LDA run on sodium orthothioborate [C2/c], [001], [010] shear strain component = +3% finished: strain energy Es = 0.657 meV/atom, shear component of the stress tensor = 0.379 GPa
PBEsol run on InPdLi2 [F-43m], uniaxial strain ε = +1% along [111] (remark: doubtful: it includes the strain energy of another functional's geometry) finished: strain energy Es = 1.915 meV/atom
MACE-MPA-0 (machine-learned potential) run on CrTaO4 [Cmmm], -3% biaxial strain in the (001) plane, other dimensions held finished: strain energy Es = 31.80 meV/atom, average in-plane stress (tensile positive) = -16.13 GPa
rigid-ion Morse (force field) run on t-zirconium oxide, -2% (001) biaxial strain (remark: doubtful) finished: strain energy Es = 21.53 meV/atom, average in-plane stress (tensile positive) = -16.21 GPa
PBEsol run on Ag2AsO3F [C2/c], -4.5% axial strain along [100] at fixed cross-section finished: strain energy Es = 7.969 meV/atom, axial stress under uniaxial loading (tensile positive) = -4.158 GPa
rigid-ion Morse (force field) run on Ti2SnSr3O9 [Cmmm], +0.8% (001) biaxial strain finished: strain energy Es = 1.401 meV/atom, average in-plane stress (tensile positive) = 2.205 GPa
PBEsol run on Zn2Mg3S5 [Immm], uniaxial strain ε = -3% along [010] finished: strain energy Es = 7.143 meV/atom, axial stress under uniaxial loading (tensile positive) = -4.671 GPa
r2SCAN+D3(BJ) run on zinc(II) selenide [P4/nmm], +3% biaxial strain parallel to (001), zero out-of-plane strain finished: strain energy Es = 11.89 meV/atom, average in-plane stress (tensile positive) = 2.668 GPa
PET-OMAD-S (machine-learned potential) run on Al3GaO6 [R-3], +2% axial strain along [11-20] at fixed cross-section finished: strain energy Es = 4.656 meV/atom, axial stress under uniaxial loading (tensile positive) = 8.280 GPa
PET-OMat-S+D3(BJ) (machine-learned potential) run on GaIn3N4 [P-43m], +1.5% biaxial strain parallel to (001), zero out-of-plane strain finished: strain energy Es = 5.869 meV/atom, average in-plane stress (tensile positive) = 4.163 GPa
EAM (force field) run on Ni6FePt [Fm-3m], +1.5% (001) biaxial strain finished: strain energy Es = 2.422 meV/atom, average in-plane stress (tensile positive) = 2.205 GPa
PET-OMAD-S (machine-learned potential) run on MoWB4 [R-3m], +1.5% biaxial strain parallel to (10-10), zero out-of-plane strain finished: strain energy Es = 9.233 meV/atom, average in-plane stress (tensile positive) = 10.61 GPa
PBE run on Cu5Co3Ru2 [P-6m2], +2% biaxial strain parallel to (10-10), zero out-of-plane strain (remark: doubtful) finished: strain energy Es = 9.868 meV/atom
PBEsol run on Cu3In2YO6 [C2/m], uniaxial strain ε = +1.2% along [001] finished: strain energy Es = 0.687 meV/atom, axial stress under uniaxial loading (tensile positive) = 1.383 GPa
r2SCAN run on orthorhombic Ca2Si [Pnma], -1% uniaxial strain along [010] finished: strain energy Es = 0.546 meV/atom, axial stress under uniaxial loading (tensile positive) = -0.601 GPa
PBEsol run on pyrochlore scandium pyrogermanate, -1.6% (111) biaxial strain finished: strain energy Es = 7.215 meV/atom, average in-plane stress (tensile positive) = -7.071 GPa